Calculated properties

Formula & Functional & Remark & Singlet TS enthalpy relative to isolated reactants (T = 298 K) [kJ mol⁻¹] \\
\hline
gas-phase protolysis MoH2Cp2 + CH3CH(CH3)OH → MoH(CH3CH(CH3)O)Cp2 + H2 & PW6B95-D3(BJ)//ωB97X-D3(BJ) & the same calculation in ωB97M-V missed its lab check on activation energies & 220.2 \\